First-principles data

We ran isotropic Eliashberg theory in r2SCAN on Zr3CdO in Cmcm (spin-orbit: if heavy) and found that its superconducting temperature by isotropic Eliashberg theory is 0.4 K.